Calculated properties

According to PBEsol+D3(BJ), a sheet of LaOBiSeS has a computed Eg of 0.84 eV.